Simulation summary

MnZnAl₂ in I-4m2 by DFT-r2SCAN → magnetization M 0.00 μ_B/atom
K₂CeCoO₄ in I-4 by r²SCAN+U → ΔE_hull 130 meV per atom, ρ_calc 4.08 g/cc
SrRu2Al2B in P4/mmm by DFT-r2SCAN → average Bader volume of Sr 18.1 Å³, average Bader volume of Ru 23.5 Å³, average Bader volume of Al 13.7 Å³, average Bader volume of B 9.7 Å³
Sc6Ni13Ga4 in Im-3m by DFT-r2SCAN → ε″ (interband, 0.5 eV) 77, ε″ (interband, 0.75 eV) 64, ε″ (interband, 1 eV) 43, ε″ (interband, 1.25 eV) 27, ε″ (interband, 1.5 eV) 35, ε″ (interband, 2 eV) 23
cubic Na₃SbSe₄ by r²SCAN with spin–orbit coupling → depth of the split-off band below the valence-band maximum 0.22 eV, SOC-induced valence-band spin splitting 0.00 meV, spin splitting of the conduction band 0.00 meV
Mn₃Cr₂O₈ in C2/m by r²SCAN+U → formation enthalpy -2.07 eV/atom
EuI2 in Pnma by r²SCAN+rVV10 → electron effective mass along b 0.60 mₑ, electron m* (∥ c) 0.88 mₑ, electron effective mass along [100] 0.99 mₑ
NaCeSn₂Br₈ in P2/m by r²SCAN+U → electron DOS effective mass 15 mₑ, N_c at 300 K 1.5e+21 cm⁻³, energy of the next same-spin conduction band above the lowest conduction band 0.00 eV, energy separation to the opposite-spin conduction band minimum 0.72 eV, m_h* (DOS) 19 mₑ, hole effective density of states (Nv) at 300 K 2.1e+21 cm⁻³